First-principles data

PBE+D3(BJ) predicts that an atomically thin sheet of WMoTe4 in Pmn21 (1 layer) has a cleavage energy of 0.6 J/m².
GGA-PBEsol gives the (0001) surface of Ni2In3 in P-3m1 (5.3 Å film) an avg. NN distance r_NN of 2.650 Å, a slab thickness between the outermost nuclei of 3.695 Å and a shortest nearest-neighbor distance of 2.640 Å.
GGA-PBEsol gives a neutral S-on-Pb antisite defect (next to 6 S) in Pb3Sn3S5Se in Cm (36-atom cell) a mean outward displacement of first-shell atoms from the defect site of 0.177 Å and a maximum change in position of a host atom of 0.620 Å.
PW91 gives a neutral Zn vacancy in rocksalt ZnO (32-atom cell) a net spin magnetisation per cell of 2 μ_B and a max. atomic spin moment m_s of 0.142 μ_B.